DFT results

Calculations on tetragonal V₅GeSi₂ in I4/mcm, tetragonal with DFT-r2SCAN yield a r2SCAN resistivity of a square wire of width 8 nm at 300 K, including any spin-orbit correction of 60.0 micro-ohm cm, a Drude scattering time τ at 300 K of 11.9 fs, a ρph(77 K) from Ziman's formula (r2SCAN, with any SOC correction) of 4.11 micro-ohm cm, a ħω_p (r²SCAN) of 3.07 eV, a temperature coefficient of the phonon-limited resistivity at 300 K (r2SCAN, with any spin-orbit correction) of 0.399 % per K and a r2SCAN electrical resistivity anisotropy ratio (max/min, including any SOC correction) of 1.06.
Calculations on Sc6GeS5 in C2/m with DFT-r2SCAN yield a r2SCAN resistivity of a square wire of width 8 nm at 300 K, including any spin-orbit correction of 40.9 micro-ohm cm, a Drude relaxation time at 300 K (r2SCAN, with any spin-orbit correction) of 8.0 fs, a ρph(77 K) from Ziman's formula (r2SCAN, with any SOC correction) of 2.92 micro-ohm cm, a Drude plasma frequency from r2SCAN, SOC-corrected where applicable of 4.98 eV, a temperature coefficient of the phonon-limited resistivity at 300 K (r2SCAN, with any spin-orbit correction) of 0.379 % per K and a resistivity anisotropy ρ_max/ρ_min of 1.06.
With DFT-r2SCAN, we obtain for rhombohedral YZrN₂ in R3̄m, rhombohedral a r2SCAN resistivity of a square wire of width 8 nm at 300 K, including any spin-orbit correction of 28.5 micro-ohm cm, a Drude relaxation time at 300 K (r2SCAN, with any spin-orbit correction) of 9.4 fs, a ρph(77 K) from Ziman's formula (r2SCAN, with any SOC correction) of 0.82 micro-ohm cm, a Drude plasma frequency from r2SCAN, SOC-corrected where applicable of 6.16 eV, a temperature coefficient of the phonon-limited resistivity at 300 K (r2SCAN, with any spin-orbit correction) of 0.468 % per K and a r2SCAN electrical resistivity anisotropy ratio (max/min, including any SOC correction) of 1.12.
Calculations on Sc5Se4S in R-3m (spin-orbit: if heavy) with DFT-r2SCAN yield a r2SCAN resistivity of a square wire of width 8 nm at 300 K, including any spin-orbit correction of 70.1 micro-ohm cm.